DFT results

Randomly placed interstitial C atoms in Ru (P63/mmc) (12.0 per 100 lattice sites, atoms at rest, averaged over directions) was studied in PBEsol + Kubo-Greenwood (remark: not checked against measurements), where its residual resistivity equals 40.4 μΩ cm and its residual resistivity per defect concentration equals 3.4 μΩ cm per % of sites. Within LDA + Kubo-Greenwood on PBEsol geometries, randomly placed P atoms on W sites in W (Im-3m) (6.0 per 100 lattice sites, atoms at rest, averaged over directions) (remark: not checked against measurements; spin-orbit coupling, which is left out, would probably raise it) is found to have a residual resistivity of 57.4 μΩ cm and a residual resistivity per defect concentration of 9.6 μΩ cm per % of sites. Within r2SCAN + Kubo-Greenwood on PBEsol geometries, Si lattice sites left vacant at random in TiSi₂ (Fddd, No. 70) (11.9 defects per 100 lattice sites, i.e. 18% of the Si sublattice, static lattice, directionally averaged) (remark: not checked against measurements; the lattice partly rebuilt itself on relaxing; a cell changed shape, which a film might not allow; not fully relaxed) is found to have a residual resistivity of 155 μΩ cm and a residual resistivity per defect concentration of 13 μΩ cm per % of sites. Al lattice sites left vacant at random in Al₃Ni₂ (P3̄m1, No. 164) (3.0 defects per 100 lattice sites, i.e. 5% of the Al sublattice, static lattice, directionally averaged) was studied in LDA + Kubo-Greenwood on PBEsol geometries (remark: not checked against measurements; over 15% unsure, as the sampled cells differ), where its residual resistivity equals 37.4 μΩ cm and its residual resistivity per defect concentration equals 12 μΩ cm per % of sites. Within r2SCAN + Kubo-Greenwood on PBEsol geometries, structurally amorphous Ru₆₅O₃₅ (static configuration from a melt quench) (remark: this method missed its lab check on glasses; not fully relaxed; a learned potential made the glass) is found to have a residual resistivity of 172 μΩ cm. Ti randomly substituted for Al in AlTi (P4/mmm, No. 123) (11.8 defects per 100 lattice sites, i.e. 24% of the Al sublattice, static lattice, directionally averaged) was studied in r2SCAN + Kubo-Greenwood on PBEsol geometries (remark: not checked against measurements), where its residual resistivity equals 127 μΩ cm and its residual resistivity per defect concentration equals 11 μΩ cm per % of sites. Si randomly substituted for Mo in Mo₃Si (Pm3̄n, No. 223) (3.1 defects per 100 lattice sites, i.e. 4% of the Mo sublattice, static lattice, directionally averaged) was studied in r2SCAN + Kubo-Greenwood on PBEsol geometries (remark: not checked against measurements), where its residual resistivity equals 43.5 μΩ cm and its residual resistivity per defect concentration equals 14 μΩ cm per % of sites. Cl randomly substituted for N in W₂N (I4₁/amd, No. 141) (12.0 defects per 100 lattice sites, i.e. 36% of the N sublattice, static lattice, directionally averaged) was studied in PBEsol + Kubo-Greenwood (remark: not checked against measurements; the lattice partly rebuilt itself on relaxing; a cell changed shape, which a film might not allow; not fully relaxed), where its residual resistivity equals 187 μΩ cm and its residual resistivity per defect concentration equals 16 μΩ cm per % of sites. Within PBEsol + Kubo-Greenwood, Al lattice sites left vacant at random in NbAl₃ (I4/mmm, No. 139) (D0_22 phase, defects on 16% of Al sites, or 12.0 per 100 total sites, no lattice vibrations, isotropic average) (remark: not checked against measurements; may be somewhat high, as the method gives the perfect crystal a resistivity too; the host has few or slow carriers, so it may be off severalfold; the lattice partly rebuilt itself on relaxing; a cell changed shape, which a film might not allow; not fully relaxed) is found to have a residual resistivity of 241 μΩ cm and a residual resistivity per defect concentration of 20 μΩ cm per % of sites. Within r2SCAN + Kubo-Greenwood on PBEsol geometries, randomly located carbon interstitial defects (C_i) in AlNi (Pm3̄m, No. 221) (2.8 per 100 host sites, initial site from a DFT search, static lattice, directionally averaged) (remark: not checked against measurements; the interstitials may not be on their most stable site; another site could change it twofold or more; many interstitials left their starting site) is found to have a residual resistivity of 28.6 μΩ cm and a residual resistivity per defect concentration of 10 μΩ cm per % of sites. Within LDA + Kubo-Greenwood on PBEsol geometries, randomly located oxygen interstitial defects (O_i) in Ir (Fm3̄m, No. 225) (2.9 defects per 100 lattice sites, static lattice, directionally averaged) (remark: not checked against measurements) is found to have a residual resistivity of 14.2 μΩ cm and a residual resistivity per defect concentration of 4.9 μΩ cm per % of sites. Within r2SCAN + Kubo-Greenwood on PBEsol geometries, randomly placed Si atoms on Ta sites in TaN (Fm-3m) (5.8 per 100 lattice sites, or 12% of the Ta sites, atoms at rest, averaged over directions) (remark: not checked against measurements; the perfect host distorts too; part may come from the host's own distortion; many defects may have changed form on relaxing) is found to have a residual resistivity of 133 μΩ cm and a residual resistivity per defect concentration of 23 μΩ cm per % of sites. Within r2SCAN + Kubo-Greenwood on PBEsol geometries, randomly located nitrogen interstitial defects (N_i) in CoSi (P2₁3, No. 198) (6.2 defects per 100 lattice sites, static lattice, directionally averaged) (remark: not checked against measurements; unreliable and perhaps mostly an artifact, as the method gives even the perfect crystal a sizable resistivity; the host has few or slow carriers, so it may be off severalfold; run without spin, though such a defect may be magnetic) is found to have a residual resistivity of 422 μΩ cm and a residual resistivity per defect concentration of 68 μΩ cm per % of sites. Randomly placed Ge atoms on Si sites in NiSi2 (Fm-3m) (5.8 per 100 lattice sites, or 9% of the Si sites, atoms at rest, averaged over directions) was studied in PBEsol + Kubo-Greenwood (remark: not checked against measurements; the extrapolation to zero broadening is over 20% unsure), where its residual resistivity equals 6.6 μΩ cm and its residual resistivity per defect concentration equals 1.1 μΩ cm per % of sites. Randomly placed Cl atoms on C sites in TaC (Fm-3m) (12.0 per 100 lattice sites, or 24% of the C sites, atoms at rest, averaged over directions) was studied in LDA + Kubo-Greenwood on PBEsol geometries (remark: not checked against measurements; the lattice partly rebuilt itself on relaxing; a cell changed shape, which a film might not allow; not fully relaxed), where its residual resistivity equals 142 μΩ cm and its residual resistivity per defect concentration equals 12 μΩ cm per % of sites. Within r2SCAN + Kubo-Greenwood on PBEsol geometries, randomly located nitrogen interstitial defects (N_i) in Ti (P6₃/mmc, No. 194) (6.2 defects per 100 lattice sites, static lattice, directionally averaged) (remark: not checked against measurements; the extrapolation to zero broadening is over 20% unsure) is found to have a residual resistivity of 63.2 μΩ cm and a residual resistivity per defect concentration of 10 μΩ cm per % of sites. Randomly located hydrogen interstitial defects (H_i) in AlRu (Pm3̄m, No. 221) (11.8 defects per 100 lattice sites, static lattice, directionally averaged) was studied in PBEsol + Kubo-Greenwood (remark: not checked against measurements), where its residual resistivity equals 8.5 μΩ cm and its residual resistivity per defect concentration equals 0.72 μΩ cm per % of sites. Anti-site disordering in WSi₂ (I4/mmm, No. 139) (long-range order parameter S = 0.76, with 1 fully ordered and 0 fully disordered, static lattice, directionally averaged) was studied in r2SCAN + Kubo-Greenwood on PBEsol geometries (remark: not checked against measurements; the true value may be far higher, owing to localization; the host has few or slow carriers, so it may be off severalfold; spin-orbit coupling, which is left out, would probably raise it), where its residual resistivity equals 325 μΩ cm. Within r2SCAN + Kubo-Greenwood on PBEsol geometries, H randomly substituted for N in TiN (Fm3̄m, No. 225) (12.0 defects per 100 lattice sites, i.e. 24% of the N sublattice, static lattice, directionally averaged) (remark: not checked against measurements) is found to have a residual resistivity of 144 μΩ cm and a residual resistivity per defect concentration of 12 μΩ cm per % of sites. Within PBEsol + Kubo-Greenwood, Cu randomly substituted for Al in Al₂Cu (I4/mcm, No. 140) (6.2 defects per 100 lattice sites, i.e. 9% of the Al sublattice, static lattice, directionally averaged) (remark: not checked against measurements) is found to have a residual resistivity of 10.7 μΩ cm and a residual resistivity per defect concentration of 1.7 μΩ cm per % of sites. structurally amorphous Cu₆₅P₃₅ (static configuration from a melt quench) was studied in LDA + Kubo-Greenwood on PBEsol geometries (remark: the same calculation in r2SCAN missed its lab check on glasses; a learned potential made the glass), where its residual resistivity equals 217 μΩ cm. Anti-site disordering in AlRh (Pm3̄m, No. 221) (long-range order parameter S = 0.51, with 1 fully ordered and 0 fully disordered, static lattice, directionally averaged) was studied in LDA + Kubo-Greenwood on PBEsol geometries (remark: not checked against measurements; the lattice partly rebuilt itself on relaxing; a cell changed shape, which a film might not allow; not fully relaxed), where its residual resistivity equals 164 μΩ cm. Randomly placed Si vacancies in TiSi (Pnma) (3.1 per 100 lattice sites, or 6% of the Si sites, atoms at rest, averaged over directions) was studied in LDA + Kubo-Greenwood on PBEsol geometries (remark: not checked against measurements; may be somewhat high, as the method gives the perfect crystal a resistivity too; the host has few or slow carriers, so it may be off severalfold), where its residual resistivity equals 141 μΩ cm and its residual resistivity per defect concentration equals 45 μΩ cm per % of sites. Within PBEsol + Kubo-Greenwood, structurally amorphous ZrN (static configuration from a melt quench) (remark: the same calculation in r2SCAN missed its lab check on glasses; the true value may be far higher, owing to localization; a learned potential made the glass) is found to have a residual resistivity of 314 μΩ cm.